Computed values

* surface step CH₃CO* + O* → CH₂CO* + OH* on the (101̄5) face of ruthenium: r²SCAN+rVV10//rev-vdW-DF2 (remark: the same calculation in rev-vdW-DF2 missed its lab check) E_act vs. separately adsorbed reactants 1.10 eV
* gas-phase dissociation Pt(MeCp)Me2 → Pt(MeCp)Me + CH3: ωB97M-V//ωB97X-D3(BJ) (remark: not checked against measurements; a ground state's spin is unsure) ΔE_diss(0 K) 2.59 eV
* coincidence interface of NiAl(110) with Al-terminated α-Al2O3(0001), surface cell ratio 8:5, misorientation 0°, ε1 = -1.8% and ε2 = -3.7% in Al₂O₃: r²SCAN (remark: this method missed its lab check; an idealized interface; the partner is strained, as a thick film wouldn't be; a lower structure may exist; the conductor's atoms have changed the termination) Wad 1.97 J m-2
* amorphous InGaZnO4 (cooled at 270 K/ps), O atom (bonded to 2 In and 2 Zn; 3.78 Å from the defect) at an O vacancy (charge 0; the missing O was bonded to 1 In, 1 Ga and 2 Zn; nearest metals Ga at 1.5 Å, In at 1.9 Å, Zn at 2.2 Å, Zn at 2.5 Å and In at 3.5 Å): HSE06 on r²SCAN geometries (remark: such values missed their lab check; a learned potential made the glass) ¹⁷O quadrupole coupling C_Q (eQV_zz/h) 3.37 MHz
* dissociation of adsorbed AlI₃ into adsorbed AlI₂ and I on the Al/Sc-terminated Al₃Sc(111) surface: RPBE//rev-vdW-DF2 (remark: this method puts whole depositions too far uphill) energy of reaction with all species adsorbed separately -0.08 eV
* F segregated at the Σ5 (310)[001] symmetric tilt grain boundary in fcc Cu, A = 0.81 nm² per solute: PBEsol (remark: the same calculation in r2SCAN missed its lab check) E_seg at the most favorable segregation site, relative to a substitutional site in bulk Cu (negative if bound) -1.02 eV
* AlF on Mo(110), simulation cell of 1.12 nm² in the surface plane: RPBE//rev-vdW-DF2 (remark: not checked against measurements; lies above a mixture of thinner and denser layers in rev-vdW-DF2) average adsorption energy per adsorbate at a coverage of 3.6 nm⁻² (negative if bound) -2.52 eV, average adsorption energy per adsorbate at a coverage of 5.3 nm⁻² (negative if bound) -2.50 eV, average adsorption energy per adsorbate at a coverage of 8.9 nm⁻² (negative if bound) -2.53 eV, average adsorption energy per adsorbate at a coverage of 11.6 nm⁻² (negative if bound) -2.43 eV, average adsorption energy per adsorbate at a coverage of 12.5 nm⁻² (negative if bound) -2.38 eV
* amorphous InGaZnO_x (In/Ga/Zn molar ratio 5/1/6), O atom (neighbours Ga at 1.82 Å (which has 4 O), Zn at 1.90 Å (4 O), In at 2.16 Å (5 O); 2.71 Å from the defect) at interstitial H (charge -1; as H on metal; nearest metals Zn at 1.7 Å, Zn at 1.7 Å, Ga at 2.8 Å, Zn at 3.0 Å and In at 3.1 Å): r²SCAN ΔSCF (remark: not checked against measurements; a learned potential made the glass; usually not the lowest form at this charge; without the cell's charged background, about 0.2 eV higher per unit of positive charge) O 1s core-level binding energy shift relative to the O average in the defect-free film -0.25 eV
* gaseous SeHEt, name: ethylhydridoselenium: ωB97M-V//ωB97X-D3(BJ) vertical IP 8.80 eV
* dissociation of adsorbed CH₃CN into adsorbed CH₃C and N on Ir(111): r²SCAN+rVV10//rev-vdW-DF2 (remark: the same calculation in rev-vdW-DF2 missed its lab check) activation energy (Ea) relative to the adsorbed reactant state 0.92 eV, saddle-point energy with respect to the gaseous reactant -0.68 eV
* diamond cubic Si (Fd3̄m), Ag in an interstitial position (Agᵢ), charge state +1, free-carrier scattering neglected: HSE06 (partly with r²SCAN force constants) + T-matrix and Boltzmann transport (remark: the same calculation in r2SCAN missed its lab check on dopants that give free carriers; rough, as it's largely extrapolated to long waves) κL at room temperature with 1 × 10²¹ defects/cm³ 21.1 W/m-K
* α-quartz SiO2(0001) with 9.7 geminal silanols per nm², band of the Si-O stretch of OH bonded to Si (mixed with the motion of the slab's own bonds; the lower in wavenumber of 2 such; one mode per cell), 1.4 nm² cell: r²SCAN+rVV10 avg. bond length (stretching bonds) 1.637 Å, interatomic force constant along the bond axis, from the Cartesian Hessian 24.8 eV/Å²
* Co adatom on a free-standing 1H-MoSe₂ monolayer with two neighbouring V_Se2 column vacancies, top and bottom Se missing in each, adsorbed state, 77-atom supercell of the sheet: r²SCAN+rVV10 (remark: the spin state depends on the k-mesh) highest occupied eigenvalue aligned to the electrostatic vacuum potential on the atom's side -5.12 eV, ε_LUMO relative to E_vac on the atom's side -4.64 eV
* splitting of CCHCHCHC* into CHCHC* and CHC* on Al-terminated γ-TiAl(110): rev-vdW-DF2 (remark: not checked against measurements) energy of reaction with all species adsorbed separately 0.46 eV
* hydroxylated m-ZrO₂(1̄11) slab carrying 4.5 bridging OH per nm², reaction O-H* + MoO2Cl2 → O-MoO2Cl* + HCl at a full inhibitor layer of acetylacetone (enol) (bound by Hacac + OH* → C5H7O2* + H2O; 3.0 per nm²), surface cell area 1.33 nm², p = 10 Pa: transition-state theory on HSE06-D3(BJ)//r²SCAN+rVV10 (remark: not checked against measurements; with estimated vibrations) Arrhenius activation energy referenced to the adsorbed state at 400 °C 1.20 eV, log10 k_fwd (k_fwd in s⁻¹, adsorbed reactant) at 400 °C 4.3, log10 kr (reverse reaction, kr in s⁻¹) at 400 °C 5.1, Ea for desorption of the gaseous product (Arrhenius, 400 °C) 0.45 eV, log10 of the rate coefficient for desorption of the gaseous product in s⁻¹ at 400 °C 11.8, decadic logarithm of the reaction probability per incident molecule at 400 °C -8.2
* pyridine adsorbed on amorphous HfO2 with 6.7 OH per nm², 0.84 intact molecules per nm²: RPA@PBEsol//r²SCAN+rVV10 (remark: not checked against measurements; one small patch, and a learned potential made the glass) binding energy to the surface (negative if bound) -1.20 eV
* wurtzite GaN, Ir-on-Ga substitution (Ir_{Ga}), q = +2, without phonon-carrier scattering, orientational average: PBEsol (partly with r²SCAN force constants) + T-matrix and Boltzmann transport (remark: the same calculation in r2SCAN missed its lab check on dopants that give free carriers; the defect's scattering is probably a little low; from a small supercell, whose images affect the defect strongly) κph (T = 300 K, n_def = 1 × 10¹⁷ cm⁻³) 223 W/m-K, κL at room temperature with 1 × 10¹⁸ defects/cm³ 213 W/m-K, 300 K lattice thermal conductivity at a defect density of 1E19 cm-3 168 W/m-K, lattice contribution to the thermal conductivity at room temperature with 1 × 10²⁰ defects per cm³ 80.3 W/m-K, κL at room temperature with 1 × 10²¹ defects/cm³ 26.9 W/m-K
* dissociation of adsorbed PH₂ into PH* and H* on Si-terminated NiSi₂(111): rev-vdW-DF2 breaking P-H bond distance at the TS 1.55 Å, magnitude of the TS imaginary frequency with the slab atoms held fixed 329 cm^-1, q_Bader(ads) at the TS -0.26 e, ZPE difference between transition state and initial state -0.06 eV
* gas-phase reaction [GeH2]2 → 2 GeH2: a collision-limit estimate on ωB97M(2)//PBE0-D3(BJ) (remark: not checked against measurements) log10 of an upper bound on the high-pressure rate constant in s⁻¹ at 200 °C -2.5, log10 of an upper bound on the high-pressure rate constant in s⁻¹ at 300 °C 0.8, log10 of an upper bound on the high-pressure rate constant in s⁻¹ at 400 °C 3.2
* rutile MgF₂, C in an interstitial position (Cᵢ): r²SCAN (remark: the guest may have taken a host atom's site) Bader charge of the C atom in charge state -3 -2.28 e
* freestanding rutile-type TiO₂ (P42/mnm) nanosheet with (101) faces and a thickness of 6 cation layers, 2 adsorbed HCl per face in a 2×1 cell (50 Å²): r²SCAN+rVV10 (remark: not checked against measurements) effective coordination number in cation layer 1 from the surface, averaged over both faces 4.7, effective coordination number in cation layer 2 from the surface, averaged over both faces 5.7, effective coordination number in cation layer 3 from the surface, averaged over both faces 5.9
* second intermediate in the aqueous cleavage of the Ga-O bond of Ga(OH)2(H2O)-OGa(OH)2(H2O) (a cluster model of Ga2O3) by oxalic acid, 3 further explicit waters, etchant at 1 mol/L, a path on which the metal first binds the new group; at this point: with the bond whole and a new group other than water on the metal: B3LYP-D4/C-PCM internuclear distance of the scissile Ga–O bond to the leaving group 1.965 Å
* a-Ga₂O₃, O atom (bonded to 3 Ga; 3.56 Å from the defect) (the higher in shift of 2 such) at an O vacancy holding two H (charge 0; as two H on metals; the missing O was bonded to 3 Ga; nearest metals Ga at 1.8 Å, Ga at 1.8 Å, Ga at 2.5 Å, Ga at 3.1 Å and Ga at 3.5 Å): r²SCAN (remark: not checked against measurements; a learned potential made the glass; with the core hole its sign may differ) initial-state oxygen 1s core-electron binding energy minus its mean value in the film without defects 0.32 eV, initial-state O 1s core-level binding energy shift relative to the same atom in the defect-free structure 0.03 eV
* Si dangling bond (backed by three Si) with As in place of the Si near the interface of SiO2 on Si0.75Ge0.25(001) strained to Si, 0.8 Å from interface 2 on the Si₀.₇₅Ge₀.₂₅ side: HSE06 (remark: one site in one model; not checked against measurements) passivation reaction energy (negative if exothermic) exchanging atoms with grey As and Si (Fermi level at mid-gap of Si0.75Ge0.25) -1.37 eV
* wurtzite AlN co-doped with Mg (16.7% of cation sites) and Hf (16.7% of cation sites), (0001) film, 0% biaxial strain, one Al₃₂Mg₈Hf₈N₄₈ SQS: r²SCAN+rVV10 (remark: not checked against measurements) unit-cell parameter a 3.236 Å, c-axis length 5.032 Å
* amorphous InGaZnO_x (In/Ga/Zn molar ratio 3/2/1), Ga atom (bonded to 4 O; 3.10 Å from the defect) at interstitial H (charge -1; as a hydroxyl; nearest metals Ga at 2.4 Å, In at 2.8 Å, In at 2.9 Å, In at 3.1 Å and Ga at 3.1 Å): r²SCAN (remark: such values missed their lab check; a learned potential made the glass; metals trap two of the electrons, and in HSE06 such forms are almost never as stable as charge +1; includes a lasting rearrangement of the glass) nuclear quadrupole coupling constant C_Q of ⁷¹Ga 24.4 MHz, EFG asymmetry parameter η 0.47
* gas-phase reaction CoCp(CO)(thf) → CoCp(thf) + CO, thf: tetrahydrofuran: a collision-limit estimate on r²SCAN-D4//PBE0-D3(BJ) (remark: not checked against measurements; the functionals disagree widely; a ground state's spin is unsure) log10 of an upper bound on the high-pressure rate constant in s⁻¹ at 200 °C -1.7, log10 of an upper bound on the high-pressure rate constant in s⁻¹ at 300 °C 1.8, log10 of an upper bound on the high-pressure rate constant in s⁻¹ at 400 °C 4.2
* amorphous SiO2 on rutile SnO2(101), mean line of the regular Sn atoms inside the rutile SnO2 in a stack: HSE06 ΔSCF (remark: one small model of the interface) core-level Sn 3d5/2 binding energy (from the valence band maximum of rutile SnO2, calibrated to one measured line) 483.95 eV
* CHCHCHCHC(a) → CHCHCHC(a) + CH(a) on the Si-terminated (111) surface of TiSi₂ with the C54 structure: rev-vdW-DF2 (remark: not checked against measurements; the surface itself rearranges) energy of reaction with all species adsorbed separately 0.10 eV
* W_Mo defect 0.6 Å beneath the Si-terminated (110) surface of Mo₃Si: RPBE on rescaled rev-vdW-DF2 geometries (remark: the same calculation in rev-vdW-DF2 missed its lab check on pure metals) formation energy of substitutional W on the Mo site (referenced to the elemental solids) 0.39 eV, energy change on moving the impurity to this site from an equivalent site 4.1 Å below the surface 0.05 eV
* Zr (P6₃/mmc), Cu interstitial migration: RPBE on r²SCAN geometries (remark: not checked against measurements; a lower path may be missing) solution energy at the highest saddle point, relative to bulk Cu 1.84 eV
* amorphous InGaZnO_x (In/Ga/Zn molar ratio 3/1/1), O atom (bonded to 2 In and 1 Ga; 2.81 Å from the defect) at an O vacancy (charge 0; the missing O was bonded to 3 In and 1 Ga; nearest metals In at 1.7 Å, Ga at 1.7 Å, In at 2.6 Å, In at 2.8 Å and In at 3.5 Å): HSE06 on r²SCAN geometries (remark: such values missed their lab check; a learned potential made the glass; the sign means little, as η is near 1) ¹⁷O quadrupole coupling C_Q (eQV_zz/h) 4.87 MHz